Crystal & Symmetry & System & Method & Remark & Result \\
\hline
Ag4 Mg6 Y1 & #187 & neutral magnesium vacancy (VMg) (4-fold site), pure-element reservoirs, 33-atom supercell & DFT (r2SCAN) & - & formation energy 1.08 eV \\
Ag2 Pd6 Pt1(100) surface & #12 & 16.6-Å-thick slab & PET-MAD-S 1.6 (machine-learned potential) & - & surface energy 1.57 J/m² \\
Mo5 Ta6 W1 & #12 & titanium replacing molybdenum (TiMo) (site 3 of 3), 1 in every 10 substituted & hybrid DFT (HSE06) & doubtful: it includes the strain energy of another functional's geometry & substitution energy 0.39 eV \\
Mo3 S7 Te1 Zr1 & #156 & neutral molybdenum vacancy (VMo) (site 3 of 3), 36 atoms/cell & GFN1-xTB (tight binding) & doubtful: it relaxed to a cell whose proportions differ from the given one's by over 8% & density of states within about 0.4 eV of the Fermi level 0.386 states/eV per atom \\
body-centered cubic Nb & - & platinum on a lattice site (PtNb), 1 in every 32 substituted & DFT (PBEsol) & - & density of states within about 0.4 eV of the Fermi level 1.266 states/eV per atom \\
Ag1 Hf1 Pd2(110) surface & #123 & 9.6-Å-thick slab & HSE12s & - & density of states within about 0.2 eV of the Fermi level 0.371 states/eV per atom \\
Cu1 Ge3 Pd2 Sr2 & #6 & - & DFT (r2SCAN) & doubtful: a label or description may not fit the structure that was computed & lattice constant a 4.496 Å; lattice constant b 4.356 Å \\
Ni10Ag2ZnSb3 & P4mm & middle pair & hybrid DFT (HSE06) & - & density of states within about 0.4 eV of the Fermi level 0.402 states/eV per atom \\